Simulation summary

PBE+U gives NiCdKF6 (space group Imma) a unit-cell edge length a of 7.217 Å, a b of 7.523 Å and a cell length c of 9.795 Å.
DFT (PBE) gives WSnO5 (space group Pmc21) (-1.6% biaxial strain parallel to (100)) a unit-cell edge length a of 3.770 Å, a b of 6.105 Å, a cell length c of 10.67 Å, a mass density of 5.175 g/cc, a mean distance to the closest neighbouring atom of 1.885 Å and a shortest W–neighbor distance in the first coordination shell of 1.803 Å.
DFT (PBEsol) gives CuCoTe4 (space group P21/c) (-1.5% biaxial strain parallel to (001)) a unit-cell edge length a of 6.312 Å, a b of 6.229 Å, a cell length c of 6.379 Å, a mass density of 8.382 g/cc, a mean distance to the closest neighbouring atom of 2.534 Å and a shortest Cu–neighbor distance in the first coordination shell of 2.630 Å.
PBE+D3(BJ) predicts that TaBiYKO6 (space group P4mm) has a unit-cell edge length a of 4.004 Å, a cell length c of 9.376 Å, a mass density of 6.781 g/cc and a mean distance to the closest neighbouring atom of 2.164 Å.